Simulation summary

1. La3P2 [P-3m1]: r2SCAN+rVV10 interband part of Im ε(ω) at a photon energy of 0.5 eV 43, interband part of Im ε(ω) at a photon energy of 0.75 eV 28, interband part of Im ε(ω) at a photon energy of 1 eV 19, interband part of Im ε(ω) at a photon energy of 1.25 eV 13, interband part of Im ε(ω) at a photon energy of 1.5 eV 9.5, interband part of Im ε(ω) at a photon energy of 2 eV 3.5
2. PdGa5 [I4/mcm, no. 140]: r²SCAN interband part of Im ε(ω) at a photon energy of 0.5 eV 60, interband part of Im ε(ω) at a photon energy of 0.75 eV 60, interband part of Im ε(ω) at a photon energy of 1 eV 61, interband part of Im ε(ω) at a photon energy of 1.25 eV 56, interband part of Im ε(ω) at a photon energy of 1.5 eV 56, interband part of Im ε(ω) at a photon energy of 2 eV 43
3. LaZr2Ag [P4mm]: r²SCAN interband part of Im ε(ω) at a photon energy of 3 eV 12, interband part of Im ε(ω) at a photon energy of 5 eV 5.3
4. Y2AuSn [Amm2, no. 38]: r²SCAN interband part of Im ε(ω) at a photon energy of 0.5 eV 29, interband part of Im ε(ω) at a photon energy of 0.75 eV 23, interband part of Im ε(ω) at a photon energy of 1 eV 21, interband part of Im ε(ω) at a photon energy of 1.25 eV 14, interband part of Im ε(ω) at a photon energy of 1.5 eV 25, interband part of Im ε(ω) at a photon energy of 2 eV 18
5. Ni2NbGa [P63/mmc, no. 194]: r²SCAN interband part of Im ε(ω) at a photon energy of 3 eV 25, interband part of Im ε(ω) at a photon energy of 5 eV 8.8
6. Sc3Ni6Ge2 [Im-3m]: r²SCAN interband part of Im ε(ω) at a photon energy of 0.5 eV 93, interband part of Im ε(ω) at a photon energy of 0.75 eV 47, interband part of Im ε(ω) at a photon energy of 1 eV 24, interband part of Im ε(ω) at a photon energy of 1.25 eV 28, interband part of Im ε(ω) at a photon energy of 1.5 eV 40, interband part of Im ε(ω) at a photon energy of 2 eV 27
7. Au2Ga2Bi [I4/mmm, no. 139]: r²SCAN interband part of Im ε(ω) at a photon energy of 0.5 eV 54, interband part of Im ε(ω) at a photon energy of 0.75 eV 79, interband part of Im ε(ω) at a photon energy of 1 eV 60, interband part of Im ε(ω) at a photon energy of 1.25 eV 46, interband part of Im ε(ω) at a photon energy of 1.5 eV 35, interband part of Im ε(ω) at a photon energy of 2 eV 22
8. Sr3Pt4Si2 [C2/m, no. 12]: r²SCAN interband part of Im ε(ω) at a photon energy of 0.5 eV 69, interband part of Im ε(ω) at a photon energy of 0.75 eV 44, interband part of Im ε(ω) at a photon energy of 1 eV 26, interband part of Im ε(ω) at a photon energy of 1.25 eV 17, interband part of Im ε(ω) at a photon energy of 1.5 eV 13, interband part of Im ε(ω) at a photon energy of 2 eV 11
9. Y2PtAs2 [P63mc, no. 186]: r²SCAN interband part of Im ε(ω) at a photon energy of 0.5 eV 12, interband part of Im ε(ω) at a photon energy of 0.75 eV 3.4, interband part of Im ε(ω) at a photon energy of 1 eV 8.6, interband part of Im ε(ω) at a photon energy of 1.25 eV 16, interband part of Im ε(ω) at a photon energy of 1.5 eV 21, interband part of Im ε(ω) at a photon energy of 2 eV 14
10. Ca3Rh2 [R-3, no. 148]: r²SCAN interband part of Im ε(ω) at a photon energy of 3 eV 11, interband part of Im ε(ω) at a photon energy of 5 eV 3.3
11. La3Cu2Sn4 [C2/m, no. 12]: r²SCAN interband part of Im ε(ω) at a photon energy of 3 eV 14, interband part of Im ε(ω) at a photon energy of 5 eV 9.4
12. Sr3Pt2Ga4 [C2/m, no. 12]: r²SCAN interband part of Im ε(ω) at a photon energy of 3 eV 8.4, interband part of Im ε(ω) at a photon energy of 5 eV 4.6